Si(110) with adsorbed H covering the rest of the surface, band of the bend of SiH bonded to Ge and two Si (2 modes per cell) at the reacting site before the step Cl* + H* → HCl(g) (at two bonded surface atoms (Si-Cl and Ge-H)), 1.3 nm² surface cell by rev-vdW-DF2 (remark: not checked against measurements) => IR band intensity per simulation cell (electric field along the surface normal) 1.9 km/mol
amorphous SiO2 with 4.1 OH per nm², band of the antisymmetric deformation of CH3 bonded to N (4 modes per cell) at the reacting site after the step O-H* + O-Hf(C5H5)(NMe2)2* → (O)2Hf(C5H5)(NMe2)* + HNMe2 (earlier: HfCp(NMe2)3 binds at O-H and loses NMe2 as HNMe2), 1.5 nm² cell by PBEsol (remark: not checked against measurements; one small patch, and a learned potential made the glass; the product may have lower forms; rough, from few k-points) => in-plane IR intensity per cell (x + y) 34 km/mol